crystal & case & functional & result \\
\hline
second saddle point on the path by which water cleaves the Si–O bond of the SiO2 model compound Si(OH)2F-OSiH3 in aqueous solution & 6 further explicit waters, in pure water, associative path; at this point: H transfer & ωB97M-V/SMD//B3LYP-D4 & bond order (Wiberg) of the Si–O linkage to the departing fragment 0.69; partial charge on the central Si from IAO population analysis 1.92 e; IAO charge on the leaving O -1.02 e \\
first transition state in the aqueous cleavage of the Si-O bond of Si(OSi(OH)3)(OH)2-OSi(OH)3 (a cluster model of SiO2) by water (helped by H3PO4) & 3 further explicit waters, etchant at 1 mol/L, associative path; at this point: Si-O forms & ωB97M-V/SMD//B3LYP-D4 & bond order (Wiberg) of the Si–O linkage to the departing fragment 0.70; partial charge on the central Si from IAO population analysis 1.92 e; IAO charge on the leaving O -1.01 e; Si-O Wiberg bond order (forming bond) 0.21 \\